According to HSE06 + one-dimensional multiphonon theory, an oxygen divacancy (V_O–V_O) in indium gallium zinc oxide (P2/m) (with its cations ordered, on the O site with 2 Ga + 2 Zn neighbours at a mean 1.99 Å and the O site with 2 Ga + 2 Zn neighbours at a mean 1.99 Å, net spin 1 μB at charge +1 and 0 μB at charge 0, in a metastable form at charge +1) (remark: one charge is never the lowest (negative U); other routes probably dominate; such values missed their lab check badly, and real capture can be far faster) has a direct non-radiative multiphonon capture cross-section for electrons at room temperature, defect initially in charge state +1 of 5.8e-17 cm², a direct non-radiative multiphonon capture cross-section for electrons at 150 K, defect initially in charge state +1 of 1.1e-16 cm², a direct non-radiative multiphonon capture cross-section for electrons at 450 K, defect initially in charge state +1 of 3.8e-17 cm², an electron capture coefficient C_n at room temperature by direct multiphonon capture, initial charge state +1 of 1.4e-09 cm³/s and an activation energy of the electron capture cross-section near 300 K, charge state +1 of -0.03 eV.
At the r2SCAN+rVV10 level, the reaction O-AlMe2* + N2H4 → O-AlMe(NHNH2)* + CH4 (co-reactant's ligand exchange; following O-H* + AlMe3 → O-AlMe2* + CH4; the grafted Al is bonded to one O and one OH of the surface) on α-cristobalite SiO2(101) with 4.9 single silanols per nm² (1.63 nm² cell) (remark: not checked against measurements) shows a binding energy before reaction (negative if bound) of -1.11 eV, an E_rxn at the most stable site found (separated products vs. separated reactants) of -1.49 eV and a reaction energy to the adsorbed product state, referenced to the separated reactants, before desorption of -0.75 eV.
At the r2SCAN+rVV10 level, single Sb atom on freestanding 1H-phase WSe₂ monolayer with two Se vacancies on opposite faces at nearest sites (where it lands, in a periodic sheet of 79 atoms) shows a highest occupied level relative to vacuum on the atom side of -5.21 eV and an absolute LUMO level on the vacuum scale, atom side of -4.92 eV.
At the r2SCAN+rVV10 level, a C atom (bonded to H and 2 C; one of 2 alike) of intact adsorbed thiophene on hydroxylated monoclinic HfO₂(1̄11) surface (2.3 terminal OH/nm², 2.3 bridging OH/nm²) (coverage 0.76 per nm²) shows a carbon–hydrogen bond length of 1.08 Å, a C-C bond length (min) of 1.36 Å, a longest C-C bond distance of 1.42 Å and a vertical distance above the highest heavy atom of the adsorbate-free surface of 1.9 Å.
At the HSE06+D3(BJ)//r2SCAN+rVV10 level, a 4-atom Ag cluster on Si(100)-(2×1), with one H on each dimer atom (unreacted with the surface) (remark: the same calculation in r2SCAN+rVV10 missed its lab check; rests on an intact structure that is metastable against reacting with the surface; the flat form isn't level) shows an energy of the heaped or upright form less the flat-lying form of 0.07 eV.
According to r2SCAN+rVV10//rev-vdW-DF2, the reaction Ru(Me-amd)2(CO)2* → Ru(Me-amd)2(CO)* + CO* on Ru(0001) precovered with 10.1 H per nm² (1.59 nm² cell, Me-amd: N,N'-dimethylacetamidinate) (remark: the same calculation in rev-vdW-DF2 missed its lab check on clean surfaces' barriers; the search may have missed a lower arrangement of the layer; it binds differently on the clean surface) has a transition-state energy relative to that on the clean surface, both referenced to the gas phase of 0.54 eV.